KYIn2I6 in R3 / r2SCAN-L / harmonic mean of the directional hole effective masses: 1.115 m0
Ag2InF5 in Cmcm / N12 (remark: doubtful) / harmonic mean of the directional hole effective masses: 3.884 m0
wurtz-stannite MgCu2SiS4, (100) biaxial strain, ε_∥ = +1.5%, ε_⊥ = 0 / r²SCAN / harmonic mean of the directional hole effective masses: 0.952 m0 / energy difference ΔE with respect to the unstrained lattice: 4.100 meV atom⁻¹ / half-trace of the in-plane stress tensor (compression negative): 2.509 GPa
Zn2P2O7 in P2_1/c / r²SCAN / harmonic mean of the directional hole effective masses: 1.421 m0
MgCd4Zn2Te7 in Imm2, +2% uniaxial strain along [100], other dimensions held / r²SCAN / harmonic mean of the directional hole effective masses: 0.269 m0 / energy difference ΔE with respect to the unstrained lattice: 2.434 meV atom⁻¹ / axial stress under uniaxial loading (tensile positive): 1.301 GPa
Cu2BiSbS2Cl4 in Amm2 / LDA (remark: doubtful) / harmonic mean of the directional hole effective masses: 1.132 m0
BaTiPb2O6 in P4mm / r²SCAN / harmonic mean of the directional hole effective masses: 1.653 m0
LiTiIrSn in F-43m, on the lattice of LiHfIrSn / BLYP / harmonic mean of the directional hole effective masses: 0.866 m0 / polycrystalline shear modulus in the Voigt-Reuss-Hill approximation: 32.79 GPa / E_Hill: 88.26 GPa / second-order elastic constant C11: 132.5 GPa / second-order elastic constant C12: 77.01 GPa
Ba3SrNb2O9 in P-3m1, +2.4% uniaxial strain along [11-20], other dimensions held / GGA-PBEsol (remark: doubtful) / harmonic mean of the directional hole effective masses: 1.833 m0
α-B, +1.6% [11-20] uniaxial strain / TASK / harmonic mean of the directional hole effective masses: 0.252 m0; vs lab value: unstrained B (β-rhombohedral, R-3m): hole mass 1.8 m_e
cubic CaSiO3 perovskite in Pm-3m, -4.5% [001] uniaxial strain / LDA (VWN) / harmonic mean of the directional hole effective masses: 0.885 m0
Sr6TeS4Se in C2/m, at 1.5 GPa / SCAN / harmonic mean of the directional hole effective masses: 0.532 m0
SnHfO4 in Cc / LDA (remark: doubtful) / harmonic mean of the directional hole effective masses: 4.353 m0
Rb2KNaCu2Sb2 in Pm / GGA-PBEsol (remark: doubtful: it relaxed to a cell whose proportions differ from the given one's by over 8%) / harmonic mean of the directional hole effective masses: 0.550 m0
C6H6N2O4S in Cc, sheared by +0.75% between the [001] and [010] axes / rVV10 (remark: doubtful) / harmonic mean of the directional hole effective masses: 3.092 m0
TiAlO3 in R3m / rSCAN (remark: doubtful) / harmonic mean of the directional hole effective masses: 5.101 m0
SiGe7 in P-4m2, at 3 GPa / rSCAN / harmonic mean of the directional hole effective masses: 0.104 m0
WO3 in P-42_1m / GGA-PBEsol (remark: doubtful) / harmonic mean of the directional hole effective masses: 1.680 m0
CsAgZnSe2 in Cmme, cell parameters taken from CsAuZnSe2 / r²SCAN / harmonic mean of the directional hole effective masses: 0.775 m0
PbCd4S5 in R3m / TPSS (remark: doubtful) / harmonic mean of the directional hole effective masses: 1.160 m0
C2H4O2SSe in Pc / LDA / harmonic mean of the directional hole effective masses: 1.564 m0
MgCdHg2Se4 in P-1, (010) biaxial strain, ε = +2.4% / GGA-PBEsol / harmonic mean of the directional hole effective masses: 0.792 m0 / energy difference ΔE with respect to the unstrained lattice: 3.425 meV atom⁻¹ / half-trace of the in-plane stress tensor (compression negative): 0.926 GPa
Cs2Ca2AsSb in P4mm / SCAN+rVV10 (remark: doubtful) / harmonic mean of the directional hole effective masses: 3.159 m0
Zr2SnS2Se4 in P3m1 / rev-vdW-DF2 (remark: doubtful: the gap is so narrow that the bands may be inverted) / harmonic mean of the directional hole effective masses: 0.266 m0
H3GaNF3 in Aem2, (010) biaxial strain, ε = +2.25% / r²SCAN (remark: doubtful) / harmonic mean of the directional hole effective masses: 3.662 m0
MnTiF6 in P-1, (010) biaxial strain, ε = -2% / HSE12s (remark: doubtful) / harmonic mean of the directional hole effective masses: 1.955 m0
ScSiSe3 in P-31m / rVV10 (remark: doubtful) / harmonic mean of the directional hole effective masses: 1.209 m0
Ba2BiPO6 in Fm-3m / LDA (VWN) (remark: doubtful) / harmonic mean of the directional hole effective masses: 1.053 m0
InBiSSe2 in P3m1 / rev-vdW-DF2 / harmonic mean of the directional hole effective masses: 0.466 m0
C2F3N in P2_1/c, at 1.5 GPa / HSE06+D3(BJ) (remark: doubtful) / harmonic mean of the directional hole effective masses: 5.564 m0
Mg2HgZnS4 in R3m / GGA-PBEsol / harmonic mean of the directional hole effective masses: 0.425 m0
Lu2CrAlO6 in P4/mmm / GGA-PBEsol (remark: not the ground state) / harmonic mean of the directional hole effective masses: 1.369 m0 / polycrystalline shear modulus in the Voigt-Reuss-Hill approximation: 112.9 GPa / E_Hill: 288.4 GPa / second-order elastic constant C11: 365.1 GPa / second-order elastic constant C12: 181.2 GPa / second-order elastic constant C13: 101.1 GPa